DFT results

r2SCAN with semicore states run on a-InGaZnO (In:Ga:Zn = 2:3:1), O atom (bonded to 1 In, 1 Ga and 1 Zn at 1.84 to 2.17 Å), quenched, defect-free, sample ID 6 (remark: such values missed their lab check; a learned potential made the glass) finished: nuclear quadrupole coupling constant C_Q of ¹⁷O = 4.81 MHz
harmonic transition-state theory on rev-vdW-DF2 run on decomposition of surface-bound SiH2OC(CH3)(CHC(CH3)(O)) to adsorbed acetylacetonate and adsorbed SiH2 on ruthenium (10-11), acac: acetylacetonate (remark: this method missed its lab check on barriers; the barrier may be too low, as DFT didn't follow the whole path) finished: lg(k_fwd/s⁻¹) at 200 °C = 12.4, lg(k_fwd/s⁻¹) at 300 °C = 12.6, lg(k_fwd/s⁻¹) at 400 °C = 12.7
r2SCAN+rVV10 run on bare monoclinic HfO2(-111), C atom (bonded to 3 H and O) of intact adsorbed SiMe3(OMe), coverage 0.76 per nm² finished: carbon–hydrogen bond length = 1.09 Å, carbon–oxygen bond length = 1.45 Å, vertical distance above the highest heavy atom of the adsorbate-free surface = 1.8 Å
HSE06 run on Ga DB backed by three As atoms near the GaAs(110)/HfO2 interface, 1.0 Å into the GaAs from interface 1, the upper (110) face of GaAs against HfO2, total charge 0, reaction: Ga• + H2O → Ga-OH + H (remark: one path at one site in one model; the released atom ends up bonded, not free; may include a change elsewhere in the stack; not checked against measurements) finished: transition-state energy relative to the isolated neutral dangling bond and gas-phase H2O = 0.96 eV, final-state energy relative to the isolated neutral dangling bond and gas-phase H2O = -0.27 eV
PBE0-D3(BJ)//ωB97X-D3(BJ) run on product adduct in the gas-phase ligand-exchange reaction of TaH2(CH3)Cl2 with AlH3 to give TaH3Cl2 and AlH2(CH3), multiplicity: singlet (remark: not checked against measurements) finished: enthalpy relative to the separated reactants at 298 K = -166.8 kJ mol⁻¹
r2SCAN+rVV10 run on O3 on fluorinated bixbyite Y2O3(111) (9.3 F/nm²), coverage 0.52 × 10¹⁴ cm⁻², molecular state (remark: the gap nearly closes, so it's sensitive to the cell and method; one of several forms of this termination) finished: total Bader charge summed over the adsorbate atoms, net of nuclear charge = -0.45 e, vacuum energy level shift on adsorption = 0.51 eV, unsigned net spin moment of the adsorbate by Hirshfeld population analysis = 0.51 Bohr magnetons
HSE06 on r2SCAN geometries run on indium phosphide (F-43m), PKA on the P sublattice, PKA coordinated by 4 In, 144-atom supercell, 0 K, recoil direction [-0.2 -1 -0.57], 29° from the direction to a bonded neighbor, impact parameter 1.2 Å with the In atom 2.2 Å ahead, single trajectory, PKA energy 14.3 eV (remark: not checked against measurements) finished: stored energy of the relaxed damage = 5.45 eV
optB86b-vdW on r2SCAN geometries run on Ru2Al3 (I4/mmm), substitutional Ca impurity at the Al site, lowest-energy inequivalent site, rich limits bounded by the elemental phases or spontaneous vacancy formation, competing compounds not considered (remark: not checked against measurements) finished: defect formation energy of dissolved Ca, Ru-rich chemical potentials, bulk Ca reference = 1.47 eV, defect formation energy of dissolved Ca, Al-rich chemical potentials, bulk Ca reference = 2.59 eV